Computed values

r²SCAN+rVV10 predicts that a full inhibitor layer of pyrrole (bound by pyrrole → C4H4N* + H*, opening a bond of the surface) on amorphous Si$_3$N$_4$ surface with 4.3 NH$_2$ nm⁻² and 4.3 NH nm⁻² (lateral cell area 1.16 nm², 1.7 molecules per square nanometre) (remark: one more molecule would fit; one patch of a glass that a learned potential made; sensitive to the site; the slab has a lower form; this layer may not form) has a diameter of the widest opening once the most weakly held molecule is removed of 8.5 Å, a fraction of the surface covered by the molecules' van der Waals spheres of 0.40, a diameter of the widest opening of 6.9 Å and a mean height of the molecules' top atoms above the surface of 3.8 Å. r²SCAN+rVV10 predicts that a full inhibitor layer of aniline (bound by aniline → C6H6N* + ½ H2) on O-precovered Ru(0001) (θ = 0.25 ML, hcp hollows, 2×2 structure) (lateral cell area 1.76 nm², 4.0 molecules per square nanometre) has a diameter of the widest opening once the most weakly held molecule is removed of 4.4 Å. r²SCAN+rVV10 predicts that a full inhibitor layer of imidazole (bound by imidazole → C3H3N2* + ½ H2) on pristine TiN(100) (lateral cell area 1.78 nm², 3.9 molecules per square nanometre) has a diameter of the widest opening once the most weakly held molecule is removed of 4.9 Å, a fraction of the surface covered by the molecules' van der Waals spheres of 0.88, a diameter of the widest opening of 1.6 Å and a mean height of the molecules' top atoms above the surface of 3.8 Å. r²SCAN+rVV10 gives a full inhibitor layer of aniline (bound by aniline + OH* → C6H6N* + H2O) on a-SiO$_2$ (4.1 OH/nm²) (lateral cell area 1.45 nm², 3.4 molecules per square nanometre) (remark: one patch of a glass that a learned potential made; the full layer is unfavourable at 200 °C and 100 Pa; the slab has a lower form; this layer may not form) a diameter of the widest opening once the most weakly held molecule is removed of 4.3 Å, a fraction of the surface covered by the molecules' van der Waals spheres of 0.81, a diameter of the widest opening of 3.2 Å and a mean height of the molecules' top atoms above the surface of 3.9 Å. r²SCAN+rVV10 predicts that a full inhibitor layer of (dimethylamino)trimethylsilane (bound by SiMe3(NMe2) → SiC3H9* + C2H6N*) on W(110), with half a layer of O in threefold hollows (2×1) (1.70 nm² cell, 1.2 molecules per nm²) (remark: sensitive to the site) has a diameter of the widest opening once the most weakly held molecule is removed of 8.9 Å, a fraction of the surface covered by the molecules' van der Waals spheres of 0.63, a diameter of the widest opening of 3.4 Å and a mean height of the molecules' top atoms above the surface of 3.8 Å. r²SCAN+rVV10 gives a full inhibitor layer of trichloro(propyl)silane (bound by Si(nPr)Cl3 → SiC3H7* + 3 Cl*) on clean molybdenum (110) surface (lateral cell area 1.54 nm², 2.0 molecules per square nanometre) (remark: the first product reacted further) a diameter of the widest opening once the most weakly held molecule is removed of 4.1 Å, a fraction of the surface covered by the molecules' van der Waals spheres of 0.90, a diameter of the widest opening of 1.6 Å and a mean height of the molecules' top atoms above the surface of 6.2 Å. r²SCAN+rVV10 gives a full inhibitor layer of acetic acid (bound by AcOH + OH* → C2H3O2* + H2O) on a-Al$_2$O$_3$ (7.2 OH/nm²) (lateral cell area 1.11 nm², 5.4 molecules per square nanometre) (remark: one patch of a glass that a learned potential made; the full layer is unfavourable at 200 °C and 100 Pa; the slab has a lower form) a diameter of the widest opening once the most weakly held molecule is removed of 3.0 Å, a fraction of the surface covered by the molecules' van der Waals spheres of 0.86, a diameter of the widest opening of 1.9 Å and a mean height of the molecules' top atoms above the surface of 2.7 Å. r²SCAN+rVV10 predicts that a full inhibitor layer of butanal (bound by butanal → C4H7O* + ½ H2) on clean cobalt (0001) surface (lateral cell area 1.47 nm², 6.1 molecules per square nanometre) has a diameter of the widest opening once the most weakly held molecule is removed of 2.5 Å, a fraction of the surface covered by the molecules' van der Waals spheres of 1, a diameter of the widest opening of 0.0 Å and a mean height of the molecules' top atoms above the surface of 6.1 Å. r²SCAN+rVV10 predicts that a full inhibitor layer of 2,2,6,6-tetramethyl-3,5-heptanedione (enol) (bound by Hthd → C11H19O2* + ½ H2) on clean copper (111) surface (lateral cell area 1.48 nm², 1.3 molecules per square nanometre) has a diameter of the widest opening once the most weakly held molecule is removed of 7.9 Å, a fraction of the surface covered by the molecules' van der Waals spheres of 0.73, a diameter of the widest opening of 2.8 Å and a mean height of the molecules' top atoms above the surface of 5.8 Å. r²SCAN+rVV10 gives a full inhibitor layer of pyridine (bound by pyridine → pyridine*) on a-Ta$_2$O$_5$ (4.7 OH/nm²) (lateral cell area 1.27 nm², 1.6 molecules per square nanometre) (remark: one more molecule would fit; one patch of a glass that a learned potential made; the slab has a lower form) a diameter of the widest opening once the most weakly held molecule is removed of 9.5 Å, a fraction of the surface covered by the molecules' van der Waals spheres of 0.41, a diameter of the widest opening of 5.4 Å and a mean height of the molecules' top atoms above the surface of 2.5 Å.